Relaxed structures from a DFT study of Be on Ga's site in GaP (F-43m)

They can include metastable forms, forms that only their symmetry keeps from distorting, and reference structures, such as a clean host or a free molecule. Many lattices were held, and may come from another functional. Learned potentials proposed many of the starting structures, and made any amorphous part.

A supercell with the defect (1 Be, 31 Ga and 32 P atoms, charge -1), relaxed in r2SCAN:
64
Lattice="0 0 10.9039 0 10.9039 0 -10.9039 0 0" pbc="T T T"
Ga -5.453 0.002 -0.001
Ga -8.145 2.762 0.018
Be -5.438 5.438 0.014
Ga -0.001 5.453 0
Ga -2.762 8.145 0.017
P -6.745 4.172 1.28
P -4.172 6.745 1.28
P -9.534 1.374 1.359
P -4.094 1.376 1.359
P -1.376 4.094 1.359
P -9.534 6.815 1.363
P -6.814 9.536 1.363
P -1.374 9.533 1.359
Ga -8.177 0.003 2.721
Ga -2.735 0.006 2.717
Ga -0.006 2.735 2.717
Ga -5.485 2.765 2.687
Ga -8.144 5.435 2.691
Ga -2.767 5.483 2.686
Ga -5.433 8.146 2.691
Ga -0.002 8.176 2.72
P -6.811 1.371 4.081
P -1.365 1.365 4.087
P -9.533 4.093 4.078
P -4.094 4.093 4.076
P -6.814 6.815 4.085
P -1.371 6.81 4.08
P -9.54 9.539 4.09
P -4.092 9.534 4.079
Ga -8.177 2.731 5.45
Ga -2.735 2.735 5.446
Ga -2.73 8.176 5.449
Ga -5.454 -0.001 5.453
Ga -0.002 0.002 5.45
Ga -5.453 5.453 5.451
Ga 0.001 5.454 5.452
Ga -8.175 8.175 5.456
P -9.54 1.363 6.817
P -4.093 1.374 6.822
P -6.814 4.089 6.82
P -1.374 4.093 6.822
P -9.526 6.805 6.83
P -4.089 6.815 6.82
P -6.806 9.527 6.83
P -1.362 9.539 6.817
Ga -2.731 0.003 8.179
Ga -0.004 2.731 8.18
Ga -5.433 2.762 8.21
Ga -2.762 5.435 8.21
Ga -8.135 5.473 8.22
Ga -5.474 8.136 8.22
Ga -10.9 8.175 8.182
Ga -8.174 10.903 8.182
P -6.813 1.37 9.542
P -1.372 1.371 9.546
P -9.536 4.089 9.541
P -1.367 6.814 9.542
P -4.089 9.536 9.541
P -4.172 4.172 9.611
P -6.718 6.719 9.636
P -9.525 9.527 9.551
Ga 0 0 10.902
Ga -2.767 2.766 10.873
Ga -8.134 8.136 10.882

A supercell with the defect (1 Be, 31 Ga and 32 P atoms, charge -1), relaxed in HSE06:
64
Lattice="0 0 10.9039 0 10.9039 0 -10.9039 0 0" pbc="T T T"
Ga -5.453 0.002 -0.001
Ga -8.144 2.764 0.018
Be -5.44 5.44 0.012
Ga -0.001 5.453 0
Ga -2.763 8.144 0.018
P -6.74 4.176 1.276
P -4.176 6.74 1.276
P -9.533 1.375 1.358
P -4.093 1.376 1.359
P -1.375 4.093 1.359
P -9.535 6.815 1.363
P -6.815 9.537 1.363
P -1.374 9.533 1.358
Ga -8.176 0.003 2.721
Ga -2.734 0.004 2.718
Ga -0.004 2.734 2.718
Ga -5.482 2.767 2.686
Ga -8.143 5.434 2.689
Ga -2.767 5.482 2.685
Ga -5.434 8.144 2.689
Ga -0.002 8.176 2.721
P -6.81 1.372 4.08
P -1.365 1.365 4.087
P -9.532 4.094 4.077
P -4.093 4.093 4.077
P -6.814 6.815 4.084
P -1.372 6.81 4.079
P -9.539 9.54 4.09
P -4.093 9.533 4.078
Ga -8.176 2.731 5.45
Ga -2.734 2.734 5.448
Ga -2.73 8.176 5.449
Ga -5.453 0 5.452
Ga -0.001 0.001 5.451
Ga -5.452 5.453 5.451
Ga 0.001 5.454 5.452
Ga -8.174 8.174 5.456
P -9.54 1.363 6.816
P -4.094 1.375 6.823
P -6.815 4.09 6.819
P -1.374 4.094 6.823
P -9.527 6.806 6.83
P -4.089 6.815 6.819
P -6.805 9.527 6.83
P -1.362 9.54 6.816
Ga -2.731 0.003 8.18
Ga -0.003 2.731 8.18
Ga -5.434 2.764 8.212
Ga -2.763 5.434 8.212
Ga -8.134 5.473 8.222
Ga -5.473 8.135 8.221
Ga -10.901 8.175 8.182
Ga -8.174 10.901 8.182
P -6.815 1.369 9.541
P -1.373 1.373 9.546
P -9.537 4.09 9.541
P -1.368 6.815 9.542
P -4.089 9.537 9.541
P -4.176 4.177 9.616
P -6.717 6.718 9.638
P -9.526 9.527 9.551
Ga 0 0 10.903
Ga -2.767 2.767 10.874
Ga -8.134 8.135 10.883

A supercell with the defect (1 Be, 31 Ga and 32 P atoms, charge -1), relaxed in PBEsol:
64
Lattice="0 0 10.9039 0 10.9039 0 -10.9039 0 0" pbc="T T T"
Ga -5.452 0.001 0
Ga -8.145 2.762 0.018
Be -5.435 5.435 0.017
Ga -0.001 5.452 0
Ga -2.762 8.145 0.018
P -6.742 4.179 1.273
P -4.179 6.742 1.273
P -9.533 1.374 1.359
P -4.094 1.378 1.358
P -1.377 4.094 1.358
P -9.536 6.815 1.363
P -6.815 9.536 1.363
P -1.375 9.534 1.358
Ga -8.177 0.003 2.722
Ga -2.735 0.006 2.717
Ga -0.006 2.735 2.717
Ga -5.485 2.768 2.684
Ga -8.145 5.435 2.69
Ga -2.768 5.485 2.684
Ga -5.434 8.145 2.69
Ga -0.003 8.178 2.721
P -6.809 1.373 4.08
P -1.365 1.365 4.087
P -9.533 4.094 4.078
P -4.094 4.094 4.074
P -6.814 6.814 4.084
P -1.372 6.811 4.079
P -9.539 9.539 4.09
P -4.093 9.533 4.078
Ga -8.177 2.731 5.449
Ga -2.735 2.735 5.446
Ga -2.731 8.177 5.449
Ga -5.454 0 5.453
Ga -0.002 0.002 5.45
Ga -5.452 5.452 5.451
Ga 0 5.455 5.452
Ga -8.174 8.174 5.456
P -9.539 1.362 6.817
P -4.093 1.375 6.823
P -6.815 4.089 6.82
P -1.375 4.094 6.822
P -9.525 6.804 6.831
P -4.089 6.815 6.82
P -6.803 9.525 6.831
P -1.362 9.539 6.817
Ga -2.731 0.003 8.179
Ga -0.003 2.731 8.178
Ga -5.434 2.762 8.211
Ga -2.762 5.435 8.211
Ga -8.133 5.473 8.223
Ga -5.473 8.133 8.223
Ga -10.899 8.174 8.182
Ga -8.174 10.899 8.182
P -6.814 1.368 9.542
P -1.373 1.373 9.546
P -9.536 4.089 9.541
P -1.367 6.814 9.542
P -4.089 9.536 9.541
P -4.179 4.18 9.614
P -6.71 6.71 9.646
P -9.525 9.525 9.552
Ga 0.001 0 10.901
Ga -2.768 2.768 10.871
Ga -8.133 8.133 10.883

A supercell with the defect (1 Be, 31 Ga and 32 P atoms, charge -1), relaxed in RPBE:
64
Lattice="0 0 10.9039 0 10.9039 0 -10.9039 0 0" pbc="T T T"
Ga -5.452 0.002 0
Ga -8.141 2.765 0.018
Be -5.437 5.438 0.015
Ga -0.002 5.452 0
Ga -2.765 8.142 0.018
P -6.732 4.188 1.264
P -4.188 6.733 1.264
P -9.531 1.376 1.358
P -4.093 1.377 1.359
P -1.377 4.093 1.359
P -9.536 6.815 1.363
P -6.815 9.536 1.363
P -1.375 9.531 1.358
Ga -8.177 0.003 2.721
Ga -2.735 0.006 2.717
Ga -0.006 2.735 2.717
Ga -5.486 2.772 2.681
Ga -8.142 5.434 2.687
Ga -2.772 5.486 2.681
Ga -5.434 8.142 2.687
Ga -0.003 8.177 2.722
P -6.809 1.374 4.078
P -1.364 1.365 4.088
P -9.531 4.094 4.077
P -4.093 4.093 4.075
P -6.814 6.814 4.084
P -1.374 6.809 4.078
P -9.539 9.539 4.09
P -4.094 9.531 4.077
Ga -8.177 2.731 5.449
Ga -2.735 2.735 5.446
Ga -2.731 8.177 5.449
Ga -5.454 0 5.452
Ga -0.002 0.002 5.45
Ga -5.452 5.452 5.451
Ga 0 5.454 5.452
Ga -8.174 8.174 5.456
P -9.539 1.362 6.817
P -4.094 1.376 6.825
P -6.814 4.089 6.82
P -1.375 4.094 6.825
P -9.523 6.803 6.832
P -4.089 6.815 6.82
P -6.803 9.524 6.832
P -1.362 9.539 6.817
Ga -2.731 0.004 8.179
Ga -0.003 2.731 8.179
Ga -5.433 2.766 8.215
Ga -2.765 5.434 8.214
Ga -8.13 5.475 8.226
Ga -5.473 8.131 8.225
Ga -10.9 8.174 8.181
Ga -8.174 10.899 8.182
P -6.814 1.367 9.542
P -1.374 1.375 9.547
P -9.536 4.089 9.541
P -1.367 6.814 9.542
P -4.088 9.536 9.541
P -4.188 4.189 9.624
P -9.524 9.524 9.553
P -6.702 6.704 9.652
Ga 0 0 10.902
Ga -2.772 2.772 10.87
Ga -8.13 8.13 10.882
